Calculated properties

DFT (r2SCAN) gives trigonal CoNiV2Sb4 (space group P-3m1, #164) (-1.5% isotropic strain within the (0001) plane) a volume of 17.9 Å³/atom.

SOGGA11 predicts that Pb2Cd4SSe5 (space group P3m1) has a volume of 34.4 Å³/atom.